{"formula": "Fe1 Ni4 Pt3", "sg": "Immm, #71", "case": "(010) face, 5.6 Å film", "xc": "DFT-PBEsol", "net moment [μB/atom]": 0.86}